B$_{3}$As$_{2}$Sb (No. 115), in the B$_{3}$P$_{2}$Sb lattice; SCAN; calculated E$_{g}$ 0.72 eV